Simulation summary

Within harmonic free energies on RPBE//rev-vdW-DF2, atomic hydrogen adsorbed as a layer on Al/Ru-terminated RuAl(110) (1.01 nm² cell) (remark: not checked against measurements; rough, and ignores reactions) is found to have a coverage in equilibrium with 10 Pa of H2 at 200 °C of 7.9 per nm², a coverage in equilibrium with 10 Pa of H2 at 300 °C of 0.0 per nm² and a coverage in equilibrium with 10 Pa of H2 at 400 °C of 0.0 per nm².
Within ωB97M-V/SMD//B3LYP-D4, the oxidation by aqueous Br2 of the Si–Si bond in silicon modeled as a SiH2(SiH3)–SiH3 cluster (3 further explicit waters, etchant at 1 mol/L, one-step oxidation) (remark: this method missed its lab check; the change with temperature is unreliable; a lower path may exist) is found to have a Gibbs energy of activation at 80 °C taken as the largest increase from the reactants or any preceding minimum of 97.7 kJ/mol and a log10 of the reaction rate per bond in 1/s from the Eyring equation at 80 °C with 1 M etchant of -1.6.
Within r2SCAN+rVV10, N2O on clean Ti(0001) (coverage 0.84 per nm², intact) (remark: the slab's magnetism is unchecked; the slab's magnetism is probably much exaggerated; at best metastable, as a reacted form is lower in r2SCAN+rVV10) is found to have a min. d(N–Ti), adsorbate N to surface Ti of 1.96 Å, a min. d(O–Ti), adsorbate O to surface Ti of 1.96 Å, a largest change in N–O bond distance upon adsorption of 0.230 Å and a largest change in N-N bond length on adsorption of 0.210 Å.
CCHCHCHC(C)CHC on Ru(10-11) was studied in rev-vdW-DF2, where its minimum bond length from adsorbed-species carbon to surface ruthenium equals 2.03 Å and its longest C-C bond length in the adsorbate equals 1.50 Å.
gaseous CuO (name: copper monoxide) was studied in CCSD(T)//ωB97X-D3(BJ), where its adiabatic ionization potential equals 9.35 eV.
Interstitial nitrogen in TiAl3 (space group I4/mmm, tetragonal) (under 1 bar each of NH3 and H2, if no compound forms) was studied in PBEsol on rescaled r2SCAN geometries (remark: not checked against measurements; beyond the dilute limit, so only a formal value), where its log₁₀ solubility of N (N/host atomic ratio) at 100 °C equals 3.6, its log₁₀ solubility of N (N/host atomic ratio) at 400 °C equals 2.5 and its log₁₀ solubility of N (N/host atomic ratio) at 800 °C equals 2.2.
Sn in place of one Si atom 4.6 Å below the Si-terminated NiSi2(111) surface was studied in rev-vdW-DF2, where its Sn z-coordinate relative to the top atoms of the clean slab (positive towards vacuum) equals -4.55 Å, its deviation of the tin atom from the regular lattice position equals 0.06 Å, its distance between Sn and the closest Ni atom equals 2.48 Å, its distance between Sn and the closest Si atom equals 2.79 Å, its atoms-in-molecules (AIM) charge of tin equals 0.49 e and its maximal displacement magnitude among host atoms equals 0.19 Å.
An O atom (bonded to 1 H at 0.97 Å and 2 Al at 1.76 to 1.96 Å; 2.1 Å into the amorphous Al2O3 from the interface) in a stack of amorphous Al2O3/monolayer MoS2 stack was studied in HSE06 ΔSCF on HSE06+D3(BJ) geometries (remark: atoms' shifts narrowly missed their lab check; one small model of the interface), where its O 1s core-level shift with respect to the mean binding energy in the a-Al2O3 interior equals 1.01 eV.
Within optB88-vdW//r2SCAN+rVV10, the reaction Mo(CO)6 → Mo(CO)5* + CO* at a full inhibitor layer of trimethoxy(propyl)silane (bound by Si(nPr)(OMe)3 → SiC5H13O2* + CH2O* + ½ H2; 2.0 per nm²), less one molecule per cell, on clean W(110) (1.48 nm² cell) (remark: not checked against measurements; the reference layer relaxed to a lower form) is found to have a final-state energy with products adsorbed, relative to reactants at infinite separation of -4.24 eV.
one zirconium atom replacing aluminum in the uppermost plane of the aluminum-terminated (001) face of theta-CuAl2 was studied in rev-vdW-DF2 (remark: this method missed its lab check on pure metals), where its E_f(Zr_Al) with respect to solid Zr and Al equals -0.12 eV and its E_seg (vs. equivalent site 4.7 Å deep, negative when this site is preferred) equals 0.40 eV.
the reaction C2H2* → CHC* + H* on Si-terminated NbSi2(10-12) was studied in harmonic transition-state theory on optB88-vdW//rev-vdW-DF2 (remark: the same calculation in rev-vdW-DF2 missed its lab check on barriers), where its log₁₀ of the forward rate constant kf (s⁻¹) at 200 °C equals 4.1, its log₁₀ of the forward rate constant kf (s⁻¹) at 300 °C equals 5.7, its log₁₀ of the forward rate constant kf (s⁻¹) at 400 °C equals 6.8, its log10 kb (s⁻¹ per site, unit coverages) at 300 °C equals 3.7 and its base-10 logarithm of the reactive sticking coefficient at 300 °C equals 0.0.
a bilayer of MoSSe (Se-Mo-S from the bottom) on WSe2 with its upper layer shifted 1/6 of the cell's long diagonal from AbA AcA stacking (sites lettered from the bottom, anions in capitals, strained to a common lattice, AbA BaB is at 1/3) was studied in r2SCAN+rVV10 (remark: not checked against measurements), where its ΔE relative to AbA BaB stacking equals 45.09 meV per unit cell, its spacing of the atomic planes bounding the van der Waals gap equals 3.616 Å and its electrostatic potential offset between vacuum plateaus (top minus bottom) equals -748.9 mV.
Within RPBE//r2SCAN+rVV10, the reaction Al* + Hacnac(g) → Al(acnac)* + H* (on O) (acnac = 4-iminopent-2-en-2-olate) at a top Al atom (originally bonded to 3 O) on amorphous Al2O3 with an unpassivated surface (1.11 nm² cell) (remark: not checked against measurements; one patch of a glass that a learned potential made) is found to have a reaction energy of ligand uptake of -1.37 eV.
the gas-phase reaction GeCl3(NHEt) → GeCl3(NH2) + C2H4 was studied in ωB97M-V//PBE0-D3(BJ) (remark: not checked against measurements), where its enthalpy of activation, ΔH‡, at T = 298 K for one step equals 301.2 kJ/mol, its one-step activation free energy at 298 K and 1 bar equals 299 kJ/mol, its one-step activation free energy at 500 K and 1 bar equals 298 kJ/mol and its one-step activation free energy at 700 K and 1 bar equals 296 kJ/mol.
the second transition state in the aqueous cleavage of the Si-H bond of Si(OH)F2-H by OH⁻ (3 further explicit waters, etchant at 1 mol/L, associative path; at this point: Si-H breaks) was studied in B3LYP-D4/C-PCM, where its Si-H bond distance (bond to the leaving group) equals 2.451 Å and its abs(ν_imag) equals 312 cm-1.
A full inhibitor layer of aniline (bound by aniline + OH* → C6H6N* + H2O) on Co native oxide surface model: wurtzite CoO(0001), 5.7 OH/nm², all bridging (1.40 nm² cell, 3.6 molecules per nm²) was studied in r2SCAN+rVV10, where its mean N-Co bond length to the surface equals 2.02 Å, its mean C-Co bond length to the surface equals 2.29 Å, its average Bader charge on each molecule's largest adsorbed fragment equals -0.61 e and its change in the cell's dipole moment from the uninhibited surface (positive if its positive end points outward) equals 0.05 e Å.
Intact adsorbed EtOH on clean (10-10)-oriented AlN surface (coverage 1.08 per nm²) was studied in r2SCAN on r2SCAN+rVV10 geometries (remark: at best metastable, as a reacted form is lower), where its adsorbate-induced VL shift vs. the surface before adsorption equals -1.11 eV.
SiBr2Cl2* → SiBr2Cl* + Cl* on the Mo/Si-terminated (110) surface of tetragonal MoSi2 was studied in harmonic transition-state theory on r2SCAN+rVV10//rev-vdW-DF2 (remark: the same calculation in rev-vdW-DF2 missed its lab check on barriers; the barrier may be too low, as DFT didn't follow the whole path), where its log₁₀ of the forward rate constant kf (s⁻¹) at 200 °C equals 8.7, its log₁₀ of the forward rate constant kf (s⁻¹) at 300 °C equals 9.4, its log₁₀ of the forward rate constant kf (s⁻¹) at 400 °C equals 9.9, its log10 kb (s⁻¹ per site, unit coverages) at 300 °C equals 4.0 and its base-10 logarithm of the reactive sticking coefficient at 300 °C equals 0.0.
Within DFT-r2SCAN, antipolar Pbca-ZrO2 with 3.12% of the host cations replaced by magnesium and 1.56% of the oxygen sites left vacant to compensate (clamped to the polar phase's (111) plane at +3% biaxial strain, in its own lowest orientation, one quasi-random Zr31MgO63 cell) (remark: not checked against measurements) is found to have a shortest cell edge in the pseudocubic setting of 5.126 Å, a bpc (apc ≤ bpc ≤ cpc) of 5.159 Å and a largest of the three pseudocubic cell lengths of 5.341 Å.
Within DFT-r2SCAN, a Ga atom (neighbours O at 1.84, 1.85, 1.87 and 1.87 Å; nearest metal Zn at 2.80 Å; 5.1 Å from the defect) at an O vacancy (charge +1; the missing O was bonded to 3 Ga; nearest metals Ga at 2.0 Å, Ga at 2.4 Å, Ga at 2.5 Å, Ga at 3.1 Å and Zn at 3.5 Å) in amorphous ternary oxide containing gallium and zinc in a mole ratio of 5 to 1 (remark: a learned potential made the glass; this form is never the stable one in HSE06) is found to have a s-orbital spin population in the atom's PAW sphere of 0.006 electrons, a l = 1 projected spin population in the atom's PAW augmentation sphere of 0.004 electrons and a d spin density integrated over the atom's PAW sphere of 0.001 electrons.
Within r2SCAN on RPBE geometries, interstitial C at the 1/2⟨111⟩ edge dislocation in Fe (space group Im-3m) (Burgers vector 1/2⟨111⟩, line along ⟨112⟩, glide plane (110), one defect per 7.0 Å of line) (remark: this method missed its lab check; relaxed with another moment than this method's; functionals differ widely in iron) is found to have a dislocation binding energy Eb (Eb > 0 means attraction) of 0.60 eV.
Within transition-state theory on PBE0-D3(BJ), the gas-phase reaction Sb(NEtMe)3 → SbH(NEtMe)2 + MeN=CHMe (remark: not checked against measurements) is found to have a log10 of the high-pressure-limit rate constant in s⁻¹ at 200 °C of -13.0, a log10 of the high-pressure-limit rate constant in s⁻¹ at 300 °C of -8.4 and a log10 of the high-pressure-limit rate constant in s⁻¹ at 400 °C of -5.1.
Within PBE0-D3(BJ)//ωB97X-D3(BJ), the dissociative attachment process e + GeFI → F + GeI⁻ in the gas phase (remark: not checked against measurements) is found to have an Eth (thermochemical, 0 K) of 3.61 eV.
Within DLPNO-CCSD(T)/CBS//B3LYP-D4 plus ωB97M-V/SMD solvation, the aqueous cleavage of the Si-O bond of SiH(SiH3)2-OH (a cluster model of silicon) by HF with H3O⁺ (3 further explicit waters, etchant at 1 mol/L, its parts already together, associative path) (remark: this method missed its lab check) is found to have a Gibbs energy of activation at 25 °C taken as the largest increase from the reactants or any preceding minimum of 53.6 kJ/mol and a base-10 logarithm of the per-bond Eyring rate in s⁻¹ at 25 °C and a pre-associated etchant concentration of 1 mol L⁻¹ of 3.4.